With r2SCAN on r2SCAN+rVV10 geometries, we obtain for an F atom (bonded to 2 Al of the surface) of reacted NF3 (split into N (on Al) and 3 × F (on Al)) on bare Al(111) (coverage 0.91 per nm²) (remark: other products may be lower) an initial-state Bader charge of F (no core hole) of -0.95 e, a net Bader charge of the core-ionized fluorine atom, core-hole charge included of -0.16 e and an adsorbate's uptake of Bader electrons in response to core ionisation (overstates the charge transfer) of 0.25.

With r2SCAN on r2SCAN+rVV10 geometries, we obtain for an F atom (bonded to N; one of 3 alike) of intact adsorbed NF3 on hydroxylated monoclinic HfO2(001), with 7.6 bridging OH per nm² (coverage 0.95 per nm²) (remark: at best metastable, as a reacted form is lower; less sure, as electrons probably drifted into a level that the hole pulls down) a net Bader charge of the core-ionized fluorine atom, core-hole charge included of 0.21 e and an adsorbate's uptake of Bader electrons in response to core ionisation (overstates the charge transfer) of 0.29.

With r2SCAN on r2SCAN+rVV10 geometries, we obtain for an F atom (in CF2; bonded to C; one of 2 alike) of reacted CF2 (turned into CF3 (with F from the slab, on Si)) on F-covered α-cristobalite SiO₂(101) (F coverage = 4.9 nm⁻²) (adsorbate coverage of 0.61 per nm²) (remark: other products may be lower) an initial-state Bader charge of F (no core hole) of -0.66 e, a net Bader charge of the core-ionized fluorine atom, core-hole charge included of 0.07 e and an adsorbate's uptake of Bader electrons in response to core ionisation (overstates the charge transfer) of 0.22.

With r2SCAN on r2SCAN+rVV10 geometries, we obtain for an F atom (bonded to C, and to W of the surface; one of 3 alike) of intact adsorbed hexafluorobutadiene on bare W(110) (coverage 0.88 per nm²) (remark: at best metastable, as a reacted form is lower) an initial-state Bader charge of F (no core hole) of -0.64 e, a net Bader charge of the core-ionized fluorine atom, core-hole charge included of -0.01 e, an adsorbate's uptake of Bader electrons in response to core ionisation (overstates the charge transfer) of 0.62 and a range (max − min) of F 1s shifts over like atoms in the initial-state approximation of 0.16 eV.